[r²SCAN] tin-doped HfO2 in the polar Pca2_1 phase, Sn on 18.8% of cation sites, zero stress, single Hf26Sn6O64 SQS, single domain, axis 1 ∥ long axis, axis 3 ∥ P (fluorite reference) (remark: not checked against measurements; uncertain, as one strain is very soft): piezoelectric tensor component d33 = -6.4 pm/V, piezoelectric tensor component d31 = -23.3 pm/V, piezoelectric tensor component d32 = 0.5 pm/V, piezoelectric tensor component d15 = -12.5 pm/V, piezoelectric tensor component d24 = 2.9 pm/V
[LDA] w-GaN:Dy with Dy at 4.17% of cation sites, stress-free, Ga46Dy2N48 SQS supercell, one configuration, monodomain (remark: the same calculation in r2SCAN+rVV10 missed its lab check): piezoelectric tensor component d33 = 3.5 pm/V, piezoelectric tensor component d31 = -1.8 pm/V, piezoelectric tensor component d15 = -3.7 pm/V, substrate-clamped piezoelectric response d33,f along c = 2.44 pm/V
[LDA] polar orthorhombic (Pca2_1) HfO2, Y on 6.25% of cation sites, Ti on 3.12% of cation sites, compensating O vacancies on 1.56% of O sites, zero stress, single Hf29Y2TiO63 SQS, single domain, axis 1 ∥ long axis, axis 3 ∥ P (fluorite reference) (remark: not checked against measurements): piezoelectric tensor component d33 = -2.2 pm/V, piezoelectric tensor component d31 = -1.1 pm/V, piezoelectric tensor component d32 = -1.8 pm/V, piezoelectric tensor component d15 = -0.8 pm/V, piezoelectric tensor component d24 = 8.8 pm/V, substrate-clamped piezoelectric response d33,f along c = -3.15 pm/V
[LDA] w-Zn0.67Mg0.33O with 4.17% Hf and 4.17% compensating vacancies on the cation sublattice, stress-free, Zn28Mg16Hf2O48 SQS supercell, one configuration, monodomain (remark: the same calculation in r2SCAN+rVV10 missed its lab check): piezoelectric tensor component d33 = 36.0 pm/V, piezoelectric tensor component d31 = -13.6 pm/V, piezoelectric tensor component d15 = -8.9 pm/V, substrate-clamped piezoelectric response d33,f along c = 14.10 pm/V
[HSE06] wurtzite-type Al0.67Sc0.33N substituted with beryllium on 18.8% of the cation sites and compensating nitrogen vacancies on 6.25% of the nitrogen sites, stress-free, Al23Sc16Be9N45 SQS supercell, one configuration, monodomain (remark: the same calculation in r2SCAN+rVV10 missed its lab check): piezoelectric tensor component d33 = 30.8 pm/V, piezoelectric tensor component d31 = -10.8 pm/V, piezoelectric tensor component d15 = -0.7 pm/V, substrate-clamped piezoelectric response d33,f along c = 15.92 pm/V
[r²SCAN+rVV10] wurtzite GaN with Zn on 12.5% of the cation sites and Ti on 12.5% of the cation sites, stress-free, one quasi-random Ga36Zn6Ti6N48 cell, single domain (remark: this method missed its lab check): piezoelectric tensor component d33 = 4.3 pm/V, piezoelectric tensor component d31 = -2.0 pm/V, piezoelectric tensor component d15 = -2.9 pm/V, substrate-clamped piezoelectric response d33,f along c = 2.97 pm/V
[r²SCAN+rVV10] ZrO2 (polar orthorhombic, No. 29) doped with La and Ta on 6.25% and 6.25% of the cation sites respectively, zero stress, single Zr28La2Ta2O64 SQS, single domain, axis 1 ∥ long axis, axis 3 ∥ P (fluorite reference) (remark: not checked against measurements): piezoelectric tensor component d33 = -3.6 pm/V, piezoelectric tensor component d31 = -3.6 pm/V, piezoelectric tensor component d32 = -2.4 pm/V, piezoelectric tensor component d15 = -3.3 pm/V, piezoelectric tensor component d24 = 9.4 pm/V, substrate-clamped piezoelectric response d33,f along c = -5.57 pm/V
[r²SCAN] wurtzite AlN with La on 16.7% of the cation sites, stress-free, one quasi-random Al40La8N48 cell, single domain (remark: the same calculation in r2SCAN+rVV10 missed its lab check): piezoelectric tensor component d33 = 5.4 pm/V, piezoelectric tensor component d31 = -2.7 pm/V, piezoelectric tensor component d15 = -6.8 pm/V, substrate-clamped piezoelectric response d33,f along c = 3.62 pm/V
[LDA] wurtzite AlN with Be on 2.08% of the cation sites and O on 2.08% of the anion sites, stress-free, Al47BeN47O SQS supercell, one configuration, monodomain (remark: the same calculation in r2SCAN+rVV10 missed its lab check): piezoelectric tensor component d33 = 6.0 pm/V, piezoelectric tensor component d31 = -2.4 pm/V, piezoelectric tensor component d15 = -3.0 pm/V, substrate-clamped piezoelectric response d33,f along c = 4.52 pm/V
[r²SCAN] polar Pca2₁ phase of Hf0.5Zr0.5O2 with 3.12 cat.% Sr and compensating vacancies on 1.56% of O sites, zero stress, single Zr16Hf15SrO63 SQS, single domain, axis 1 ∥ long axis, axis 3 ∥ P (fluorite reference) (remark: not checked against measurements): piezoelectric tensor component d33 = -1.7 pm/V, piezoelectric tensor component d31 = -3.3 pm/V, piezoelectric tensor component d32 = -2.9 pm/V, piezoelectric tensor component d15 = -3.7 pm/V, piezoelectric tensor component d24 = 6.9 pm/V, substrate-clamped piezoelectric response d33,f along c = -3.53 pm/V
[r²SCAN] w-Al0.83Sc0.17N:In with In at 4.17% of cation sites, stress-free, Al38Sc8In2N48 SQS supercell, one configuration, monodomain (remark: the same calculation in r2SCAN+rVV10 missed its lab check): piezoelectric tensor component d33 = 9.2 pm/V, piezoelectric tensor component d31 = -3.6 pm/V, piezoelectric tensor component d15 = -2.8 pm/V, substrate-clamped piezoelectric response d33,f along c = 6.15 pm/V
[r²SCAN] w-Ga0.75Sc0.25N:In with In at 2.08% of cation sites, stress-free, Ga35Sc12InN48 SQS supercell, one configuration, monodomain (remark: the same calculation in r2SCAN+rVV10 missed its lab check): piezoelectric tensor component d33 = 8.2 pm/V, piezoelectric tensor component d31 = -3.3 pm/V, piezoelectric tensor component d15 = -3.2 pm/V, substrate-clamped piezoelectric response d33,f along c = 5.31 pm/V
[r²SCAN+rVV10] Mg and Ta co-doped wurtzite AlN (16.7% and 8.33% of cation sites, respectively), stress-free, Al36Mg8Ta4N48 SQS supercell, one configuration, monodomain (remark: this method missed its lab check): piezoelectric tensor component d33 = 9.0 pm/V, piezoelectric tensor component d31 = -3.4 pm/V, piezoelectric tensor component d15 = -2.7 pm/V, substrate-clamped piezoelectric response d33,f along c = 6.38 pm/V
[LDA] w-AlN with 18.8% Si and 6.25% compensating vacancies on the cation sublattice, stress-free, Al36Si9N48 SQS supercell, one configuration, monodomain (remark: the same calculation in r2SCAN+rVV10 missed its lab check): piezoelectric tensor component d33 = 6.6 pm/V, piezoelectric tensor component d31 = -2.7 pm/V, piezoelectric tensor component d15 = -3.2 pm/V, substrate-clamped piezoelectric response d33,f along c = 4.97 pm/V
[r²SCAN] cation–anion codoped Pca2₁ Hf0.5Zr0.5O2 (Gd on 3.12% of cation sites, F on 1.56% of anion sites), zero stress, single Zr16Hf15GdO63F SQS, single domain, axis 1 ∥ long axis, axis 3 ∥ P (fluorite reference) (remark: not checked against measurements): piezoelectric tensor component d33 = -1.8 pm/V, piezoelectric tensor component d31 = -3.7 pm/V, piezoelectric tensor component d32 = -2.3 pm/V, piezoelectric tensor component d15 = -3.5 pm/V, piezoelectric tensor component d24 = 7.6 pm/V, substrate-clamped piezoelectric response d33,f along c = -3.59 pm/V
[GGA-PBEsol] polar Pca2₁ phase of ZrO2 with 9.38 cat.% Sr and compensating vacancies on 4.69% of O sites, zero stress, single Zr29Sr3O61 SQS, single domain, axis 1 ∥ long axis, axis 3 ∥ P (fluorite reference) (remark: not checked against measurements): piezoelectric tensor component d33 = -4.4 pm/V, piezoelectric tensor component d31 = 5.4 pm/V, piezoelectric tensor component d32 = -3.6 pm/V, piezoelectric tensor component d15 = 7.1 pm/V, piezoelectric tensor component d24 = 13.1 pm/V, substrate-clamped piezoelectric response d33,f along c = -3.77 pm/V